| Crystal | Space group | Functional | (ρλ)_max (worst transport axis) [×10⁻¹⁶ Ω m²] |
|---|---|---|---|
| Zr₃Rh₂PdIn₂Al | Amm2 | DFT-r2SCAN | 66.6 |
| Sr₂AgSn | P4/mmm | DFT-r2SCAN | 37.6 |